the aqueous equilibrium [Cu(NH3)(H2O)2]⁺ + NH3 ⇌ [Cu(NH3)2]⁺ + 2 H2O by LC-ωPBE-D3(BJ)/SMD//B3LYP-D4 with no outer waters (remark: the same calculation in ωB97M-V/SMD missed its lab check; the method's mean absolute error on like measurements is 8.8 log units) -> log10 of the association constant at 25 °C 9.7
the aqueous equilibrium [Bi(H2O)8]³⁺ + C2H3O2⁻ ⇌ [Bi(C2H3O2)(H2O)6]²⁺ + 2 H2O, ligand, in any protonation state: acetate by DLPNO-CCSD(T)/CBS//B3LYP-D4 plus ωB97M-V/SMD solvation with no outer waters (remark: the same calculation in ωB97M-V/SMD missed its lab check; the method's mean absolute error on like measurements is 9.5 log units) -> log10 of the association constant at 25 °C 14.7
aqueous equilibrium [Cu(SO4)(H2O)3]⁻ + SO4²⁻ ⇌ [Cu(SO4)2]³⁻ + 3 H2O, ligand, in any protonation state: sulfate by LC-ωPBE-D3(BJ)/SMD//B3LYP-D4 with no outer waters (remark: the same calculation in ωB97M-V/SMD missed its lab check; the method's mean absolute error on like measurements is 8.8 log units) -> log10 of the association constant at 25 °C 6.2
displacement of 2 H2O from aqueous [In(H2O)6]³⁺ by one C2H2O2S²⁻ ion to form [In(C2H2O2S)(H2O)4]⁺, ligand, in any protonation state: thioglycolate by LC-ωPBE-D3(BJ)/SMD//B3LYP-D4 with no outer waters (remark: the same calculation in ωB97M-V/SMD missed its lab check; the method's mean absolute error on like measurements is 8.8 log units) -> log10 of the association constant at 25 °C 37.9
aqueous equilibrium [Co(H2O)6]²⁺ + C2H4O7P2⁴⁻ ⇌ [Co(C2H4O7P2)(H2O)4]²⁻ + 2 H2O, ligand, in any protonation state: 1-hydroxyethane-1,1-diphosphonate by ωB97M-V/C-PCM//B3LYP-D4 with no outer waters (remark: the same calculation in ωB97M-V/SMD missed its lab check) -> log10 of the association constant at 25 °C 43.0
[Ga(H2O)6]³⁺(aq) + CO3²⁻(aq) ⇌ [Ga(HCO3)(OH)(H2O)4]⁺(aq) + H2O, ligand, in any protonation state: carbonate by ωB97M-V/C-PCM//B3LYP-D4 with no outer waters (remark: the same calculation in ωB97M-V/SMD missed its lab check) -> log10 of the association constant at 25 °C 51.0
displacement of 2 H2O from aqueous [Al(H2O)6]³⁺ by one C3H2O4²⁻ ion to form [Al(C3H2O4)(H2O)4]⁺, ligand, in any protonation state: malonate by PBE0-D3(BJ)/SMD//B3LYP-D4 with 12 explicit outer waters (remark: the same calculation in ωB97M-V/SMD missed its lab check; the method's mean absolute error on like measurements is 2.2 log units) -> log10 of the association constant at 25 °C 12.9
Ag(H2O)4+ + CH2N5- = Ag(CH2N5)(H2O) + 3 H2O (in aqueous solution), ligand, in any protonation state: 5-aminotetrazolate by PBE0-D3(BJ)/SMD//B3LYP-D4 with 12 explicit outer waters (remark: the same calculation in ωB97M-V/SMD missed its lab check; the method's mean absolute error on like measurements is 2.2 log units) -> log10 of the association constant at 25 °C 4.3
displacement of one H2O from aqueous [Al(H2O)6]³⁺ by F⁻ to form [AlF(H2O)5]²⁺ by ωB97M-V/SMD//B3LYP-D4 with 12 explicit outer waters (remark: this method missed its lab check; the method's mean absolute error on like measurements is 1.8 log units) -> log10 of the association constant at 25 °C 6.1, standard Gibbs free energy of reaction at 25 °C -35.1 kJ mol⁻¹
aqueous equilibrium [Fe(H2O)6]³⁺ + P2O7⁴⁻ ⇌ [Fe(HP2O7)(OH)(H2O)3]⁻ + 2 H2O, ligand, in any protonation state: pyrophosphate by ωB97M-V/SMD//B3LYP-D4 with no outer waters (remark: this method missed its lab check; the method's mean absolute error on like measurements is 8.1 log units) -> log10 of the association constant at 25 °C 50.2, standard Gibbs free energy of reaction at 25 °C -286.4 kJ mol⁻¹
displacement of 3 H2O from aqueous [Ru(H2O)6]³⁺ by one C3H5NO2S²⁻ ion to form [Ru(C3H5NO2S)(H2O)3]⁺, ligand, in any protonation state: L-cysteinate by ωB97M-V/SMD//B3LYP-D4 with no outer waters (remark: this method missed its lab check; the method's mean absolute error on like measurements is 8.1 log units) -> log10 of the association constant at 25 °C 60.3, standard Gibbs free energy of reaction at 25 °C -344.5 kJ mol⁻¹
Ag(H2O)5+ + CN- = Ag(CN)(H2O)2 + 3 H2O (in aqueous solution), ligand, in any protonation state: cyanide by PBE0-D3(BJ)/SMD//B3LYP-D4 with no outer waters (remark: the same calculation in ωB97M-V/SMD missed its lab check; the method's mean absolute error on like measurements is 8.8 log units; a structure keeps a stray imaginary mode) -> log10 of the association constant at 25 °C 21.1
binding of Cl⁻ to [CoCl4(H2O)2]⁻ in water to give [CoCl5(H2O)]²⁻ and H2O by PBE0-D3(BJ)/SMD//B3LYP-D4 with 12 explicit outer waters (remark: the same calculation in ωB97M-V/SMD missed its lab check; the method's mean absolute error on like measurements is 2.2 log units; a closed shell was kept, though an open one is lower; a species may have a lower form) -> log10 of the association constant at 25 °C -6.3
displacement of 3 H2O from aqueous [Bi(H2O)8]³⁺ by one C4H4O6²⁻ ion to form [Bi(C4H4O6)(H2O)5]⁺, ligand, in any protonation state: L-tartrate by ωB97M-V/SMD//B3LYP-D4 with 12 explicit outer waters (remark: this method missed its lab check; the method's mean absolute error on like measurements is 1.8 log units) -> log10 of the association constant at 25 °C 7.9, standard Gibbs free energy of reaction at 25 °C -44.8 kJ mol⁻¹
aqueous complexation reaction [Pb(H2O)6]2+ + NH2OH = [Pb(NH2OH)(H2O)5]2+ + H2O, ligand, in any protonation state: hydroxylamine by LC-ωPBE-D3(BJ)/SMD//B3LYP-D4 with no outer waters (remark: the same calculation in ωB97M-V/SMD missed its lab check; the method's mean absolute error on like measurements is 8.8 log units) -> log10 of the association constant at 25 °C 1.0
aqueous equilibrium [Au(H2O)2]⁺ + SO3²⁻ ⇌ [Au(SO3)(H2O)]⁻ + H2O, ligand, in any protonation state: sulfite by ωB97M-V/SMD//B3LYP-D4 with 12 explicit outer waters (remark: this method missed its lab check; the method's mean absolute error on like measurements is 1.8 log units) -> log10 of the association constant at 25 °C 17.0, standard Gibbs free energy of reaction at 25 °C -97.1 kJ mol⁻¹